At the r²SCAN+rVV10 level, w-ZnO:Mg with Mg at 16.7% of cation sites ((0001)-oriented film at -1% biaxial strain, single Zn₄₀Mg₈O₄₈ special quasirandom structure, monodomain) (remark: not checked against measurements) shows a piezoelectric stress coefficient e33 of 1.24 C/m², a piezoelectric stress coefficient e31 of -0.72 C/m², a piezoelectric stress coefficient e15 of -0.55 C/m² and a piezoelectric stress constant e31,f of a clamped thin film of -1.34 C/m².

At the rev-vdW-DF2 on r²SCAN+rVV10 geometries level, one N2 molecule in sp²-hybridized amorphous BN (at the minimum-energy site of one simulation cell, centre 2.8 Å from the closest atom of the guest-free glass, closest contact N···B = 2.72 Å) (remark: not checked against measurements; the glass is a bond-switching model; for the intact gas, which may also react with the glass) shows an energy of solution from the gas phase (negative if energetically favourable) of -0.07 eV.

According to transition-state theory on r²SCAN+rVV10, bis(acetylacetonato)dioxomolybdenum adsorbed on a full inhibitor layer of acetic acid (bound by AcOH + NH2* → C2H3O2* + NH3; 4.3 per nm²), less one molecule per cell, on amorphous Si₃N₄ surface with 4.3 NH₂ nm⁻² and 4.3 NH nm⁻² (1.16 nm² supercell) (remark: not checked against measurements; crowded by its periodic images; one patch of a glass that a learned potential made; the slab has a lower form; with estimated vibrations) has an Arrhenius activation energy for molecular desorption (250 °C) of 0.94 eV, a log10 of the prefactor of molecular desorption in s⁻¹ at 250 °C of 18.6, a log10 of the molecular desorption rate constant in s⁻¹ at 150 °C of 7.3, a log10 of the molecular desorption rate constant in s⁻¹ at 250 °C of 9.5 and a log10 of the molecular desorption rate constant in s⁻¹ at 350 °C of 10.9.

According to r2SCAN, the substitutional-interstitial Ag-H pair (Ag on the Cu site) in copper [Fm3̄m] (108-site supercell, pair separation 3.12 Å, 3 common host neighbors, H coordinated by 6 Cu) (remark: not checked against measurements) has a binding energy (positive for attraction) of 0.015 eV.

According to CCSD(T)//ωB97X-D3(BJ), neutral loss of CH₃ on electron ionization of gas-phase CHF₂OCH₃ (giving rearranged CHF₂O⁺ + 2e⁻) (parent molecule: difluoromethyl methyl ether) has a reaction threshold energy from thermochemistry at 0 K of 11.28 eV.

At the LDA level, layered hexagonal phase of Al₀.₇₅Sc₀.₂₅N with germanium on 12.5% of the cation sites and a compensating cation-vacancy concentration of 4.17% of those sites, constrained to stay flat (0 GPa, Al₂₈Sc₁₂Ge₆N₄₈ quasirandom supercell, single configuration) (remark: not checked against measurements) shows a lattice constant a of 3.382 Å and a c of 4.245 Å.

At the HSE06 (partly with r²SCAN force constants) + T-matrix and Boltzmann transport level, C_B in cubic boron monophosphide (neutral charge state, 1 unpaired electron, defect concentration 1 × 10²⁰ cm⁻³) (remark: the same calculation in r2SCAN missed its lab check; leaves out scattering by the defect's spin or reorientation; from a small supercell, whose images affect the defect strongly) shows a relative decrease in lattice thermal conductivity κL at room temperature of 15 % and an additional thermal resistivity at room temperature of 0.33 m K/kW.

At the DD-RSH-CAM level, Pt on Y's site in cubic Y2O3 [Ia-3] (on the 24d site with 6 O neighbours at a mean 2.28 Å) (remark: spin-orbit coupling matters here, and is left out; less sure for a partly filled d or f shell; the host's gap may be too wide) shows a (2+/+) CTL above the VBM of 1.78 eV, a (2+/+) CTL below the CBM of 5.30 eV, a (+/0) CTL above the VBM of 3.25 eV, a donor ionization energy (+/0) of 3.83 eV, an acceptor ionization energy (0/-) of 3.52 eV and a (0/-) CTL below the CBM of 3.57 eV.